Simulation summary

Calculations on the etch step (*O)2SiF2 + HF(g) + NH3(g) → (*O)SiF3 + *OH + NH3(g) (HF breaking the Si-O back bond, with NH3 as the proton's relay; once the site has reacted with 1 HF) on amorphous SiO₂ surface with 4.1 OH nm⁻² (at a site where one Si atom starts bonded to F at 1.57, F at 1.57, O at 1.61, O at 1.61 Å, 1.45 nm² cell) with HSE06-D3(BJ)//r2SCAN+rVV10 (remark: not checked against measurements; a better way to the gas may need less; one patch of a glass that a learned potential made; one site of one small amorphous model; the surface is metastable, as it has a lower form) yield a desorption energy (E_des) of the gas-phase product of 0.73 eV.